Computed values

Q: What does SevenNet-l3i5+D3(BJ) (machine-learned potential) give for ZnLiNO4 [I-4]?
A: The elastic constant C44 is 30.51 GPa, the Poisson's ratio (Hill average) is 0.339, the longitudinal speed of sound in a polycrystal is 5.723 km/s, the transverse speed of sound in a polycrystal is 2.827 km/s and the elastic Debye temperature is 428.6 K.

Q: What does SevenNet-0 (machine-learned potential) give for Zn4HgTe5 [I-4m2]?
A: The elastic constant C44 is 18.89 GPa, the Poisson's ratio (Hill average) is 0.348, the longitudinal speed of sound in a polycrystal is 3.176 km/s, the transverse speed of sound in a polycrystal is 1.533 km/s and the elastic Debye temperature is 163.5 K.

Task: estimate the PET-OMAD-S (machine-learned potential) result for TaWSi2C4 [P3m1].
Answer: elastic constant C44 35.35 GPa, Poisson's ratio (Hill average) 0.356, longitudinal speed of sound in a polycrystal 6.145 km/s, transverse speed of sound in a polycrystal 2.904 km/s and elastic Debye temperature 426.5 K

Q: What does DFT (PBEsol) give for Li3LuAs2 [P-3m1]?
A: The elastic constant C44 is 52.27 GPa, the Poisson's ratio (Hill average) is 0.167, the longitudinal speed of sound in a polycrystal is 4.667 km/s, the transverse speed of sound in a polycrystal is 2.950 km/s and the elastic Debye temperature is 380.1 K.

Task: estimate the MACE-MPA-0 (machine-learned potential) result for NiRh3La2 [R-3m].
Answer: elastic constant C44 25.79 GPa, Poisson's ratio (Hill average) 0.377, longitudinal speed of sound in a polycrystal 4.149 km/s, transverse speed of sound in a polycrystal 1.847 km/s and elastic Debye temperature 234.4 K

Q: What does SevenNet-0 (machine-learned potential) give for BiLi2CsBr6 [R-3]?
A: The elastic constant C44 is 3.42 GPa, the Poisson's ratio (Hill average) is 0.321, the longitudinal speed of sound in a polycrystal is 2.080 km/s, the transverse speed of sound in a polycrystal is 1.067 km/s and the elastic Debye temperature is 105.4 K.

Q: What does SevenNet-0 (machine-learned potential) give for Fe3As2 [P-3m1]?
A: The elastic constant C44 is 16.02 GPa, the Poisson's ratio (Hill average) is 0.432, the longitudinal speed of sound in a polycrystal is 4.120 km/s, the transverse speed of sound in a polycrystal is 1.425 km/s and the elastic Debye temperature is 201.4 K.

Task: estimate the EAM (force field) result for AlCu2Ni [P4/mmm].
Answer: elastic constant C44 38.59 GPa and Poisson's ratio (Hill average) 0.377